Calculated properties

With r²SCAN, we obtain for LiCdBO3 (P-1) an E$_f$ of -2.15 eV per atom. Calculations on Li$_3$BO$_3$ (P2$_1$/c, no. 14) with r²SCAN yield an E$_f$ of -2.42 eV per atom. With r²SCAN, we obtain for NbV$_3$O$_8$ (Cm, no. 8) an E$_f$ of -2.70 eV per atom. Calculations on As (I2$_1$3, no. 199) with r2SCAN+rVV10 yield an E$_f$ of 0.04 eV per atom. In experiments on As (yellow), the formation enthalpy is 15 kJ/mol, or 0.155 eV/atom (298 K).